According to r2SCAN+rVV10, calcium lanthanum copper oxide (Ca₂La₂Cu₄O₉) (C2/m, monoclinic) has a density of 5.79 g/cm³, an energy above competing phases of 33 meV/atom and a cohesive energy of 5.48 eV/atom. According to r2SCAN+rVV10, cesium sodium chloride (CsNaCl₂) (Fm3̄m, cubic) has a density of 3.24 g/cm³, an energy above competing phases of 212 meV/atom and a cohesive energy of 3.17 eV/atom. At the r²SCAN level, strontium ruthenium silicide (Sr₂RuSi) (P4/nmm, tetragonal) shows a density of 3.88 g/cm³, an energy above competing phases of 19 meV/atom, a cohesive energy of 4.11 eV/atom and a states at Fermi level of 0.73 per eV per atom. According to PBE, cesium actinium chloride (Cs₂AcCl₅) (Cmcm, orthorhombic) (no spin) has a density of 3.52 g/cm³ and a cohesive energy of 3.84 eV/atom. At the PBE level, intermetallic Ni₇Ga₉ (R3, rhombohedral) shows a density of 8.14 g/cm³, an energy above competing phases of 84 meV/atom, a cohesive energy of 3.88 eV/atom and a states at Fermi level of 0.36 per eV per atom. According to r²SCAN, tavorite-type NaFe(SO₄)F has a density of 3.40 g/cm³, an energy above competing phases of 24 meV/atom and a cohesive energy of 4.50 eV/atom. At the r²SCAN level, intermetallic HfAuTl (F4̄3m, cubic) shows a density of 14.15 g/cm³ and a cohesive energy of 4.19 eV/atom. According to r2SCAN+rVV10, NaOH·3H2O (Pc) has a density of 1.75 g/cm³, an energy above competing phases of 21 meV/atom and a cohesive energy of 3.58 eV/atom. According to r²SCAN, MoAs₂P₂ (C2/c, monoclinic) has a density of 5.68 g/cm³, an energy above competing phases of 128 meV/atom, a cohesive energy of 3.84 eV/atom and a states at Fermi level of 0.05 per eV per atom. At the r²SCAN level, intermetallic VCu₄Al (F4̄3m, cubic) shows a density of 7.14 g/cm³, a cohesive energy of 3.99 eV/atom and a states at Fermi level of 0.27 per eV per atom. At the r2SCAN+rVV10 level, sodium lanthanum gadolinium telluride (Na₂LaGdTe₄) (R3̄m, rhombohedral) shows a density of 5.38 g/cm³, an energy above competing phases of 5 meV/atom and a cohesive energy of 4.19 eV/atom. At the r2SCAN+U level, copper zinc manganese oxide (CuZnMnO₄) (Imma, orthorhombic) shows a density of 5.72 g/cm³. According to r2SCAN+rVV10, cesium manganese chloride (CsMnCl₃) (P6₃/mmc, hexagonal) has a density of 3.56 g/cm³, an energy above competing phases of -21 meV/atom and a cohesive energy of 3.66 eV/atom. Measurements on CsMnCl3 (CsMnCl3 I (rhombohedral, 9-layer), R-3m) find a density of 3.49 g/cm³ (X-ray density). According to r2SCAN+U, zinc iron oxide (Zn₂Fe₃O₈) (R3̄m, rhombohedral) has a density of 5.03 g/cm³ and an energy above competing phases of 159 meV/atom. At the r²SCAN level, intermetallic Y₂Rh (I4/mcm, tetragonal) shows a density of 6.31 g/cm³, an energy above competing phases of 59 meV/atom, a cohesive energy of 5.17 eV/atom and a states at Fermi level of 1.03 per eV per atom. At the PBE level, zirconium niobium antimonide (Zr₂Nb₃Sb₃) (P6₃/mcm, hexagonal) shows a density of 8.18 g/cm³, an energy above competing phases of 276 meV/atom, a cohesive energy of 5.41 eV/atom and a states at Fermi level of 0.89 per eV per atom. According to PBE, KClO₄ (Cmcm, orthorhombic) has a density of 2.05 g/cm³, an energy above competing phases of 32 meV/atom and a cohesive energy of 3.10 eV/atom. When KClO4 (orthorhombic, Pnma) is measured, the density is 2.52 g/cm³. According to r²SCAN, Bi₆Mg₃Te₂Br₈ (P1̄, triclinic) has a density of 5.96 g/cm³, an energy above competing phases of 55 meV/atom and a cohesive energy of 2.72 eV/atom. At the r²SCAN level, intermetallic ScPt₂Al (Pnma, orthorhombic) shows a density of 11.43 g/cm³, an energy above competing phases of 89 meV/atom, a cohesive energy of 5.92 eV/atom and a states at Fermi level of 0.46 per eV per atom. At the PBE level, C15 SrPd₂ shows a density of 8.00 g/cm³, an energy above competing phases of -151 meV/atom, a cohesive energy of 3.65 eV/atom and a states at Fermi level of 0.46 per eV per atom. When it is measured, the density is 8.474 g/cm³ (Cu2Mg type (C15)). According to PBE, pyrite-type RuSe₂ has a density of 7.97 g/cm³, an energy above competing phases of -262 meV/atom and a cohesive energy of 4.42 eV/atom. Measurements on it find a density of 8.25 g/cm³ (pyrite) and a cohesive energy of 4.59 eV per atom (heats of formation). According to r²SCAN, lithium calcium magnesium fluoride (Li₂CaMgF₆) (R3̄, rhombohedral) has a density of 2.72 g/cm³ and a cohesive energy of 4.87 eV/atom. At the r²SCAN level, lithium palladium oxide (Li₂Pd₂O₅) (P2₁/m, monoclinic) shows a density of 5.24 g/cm³ and a cohesive energy of 3.79 eV/atom. According to r²SCAN, lithium rhodium boride (LiRh₂B₂) (Fddd, orthorhombic) has a density of 5.80 g/cm³, an energy above competing phases of 129 meV/atom, a cohesive energy of 5.32 eV/atom and a states at Fermi level of 0.18 per eV per atom. According to r²SCAN, SiNH (P213) has a density of 2.58 g/cm³ and a cohesive energy of 4.57 eV/atom. At the r2SCAN+rVV10 level, CaEuSi₂P₄ (I4̄, tetragonal) shows a density of 3.60 g/cm³ and a cohesive energy of 4.37 eV/atom. According to r²SCAN, sodium aluminum fluoride (Na₃AlF₆) (R3, rhombohedral) has a density of 2.93 g/cm³ and a cohesive energy of 4.60 eV/atom. Experimentally, Na3AlF6 (cryolite, P21/c) has a density of 2.965 g/cm³ (X-ray). At the r²SCAN level, potassium lithium iridium telluride (KLiIr₂Te₄) (P3̄m1, trigonal) shows a density of 7.79 g/cm³ and a cohesive energy of 3.85 eV/atom. At the r²SCAN level, TiVAl2 (P4/mmm) shows a density of 4.22 g/cm³ and a states at Fermi level of 0.63 per eV per atom. At the r²SCAN level, LiTaTeO₆ (P4̄2₁m, tetragonal) shows a density of 6.62 g/cm³, an energy above competing phases of 79 meV/atom and a cohesive energy of 5.21 eV/atom. According to r2SCAN+U, lithium cobalt iron oxide (Li₂CoFe₄O₈) (P1, triclinic) has a density of 3.84 g/cm³ and an energy above competing phases of 83 meV/atom. At the r2SCAN+rVV10 level, intermetallic VFe₃Ni₄ (Fmmm, orthorhombic) shows a density of 8.41 g/cm³, an energy above competing phases of 34 meV/atom, a cohesive energy of 5.03 eV/atom and a states at Fermi level of 0.52 per eV per atom.